Calculated properties

1. 3R-CuGaO2, uniaxially strained by -0.8% along [0001]: MACE-MPA-0 (machine-learned potential) strain energy Es 0.779 meV per atom, uniaxial stress (+ tensile, − compressive) -2.719 GPa
2. orthorhombic ordered CsK1.5Na0.5H2Br (space group Amm2, no. 38): r²SCAN+D4 cell volume per atom 32.2 Å3/atom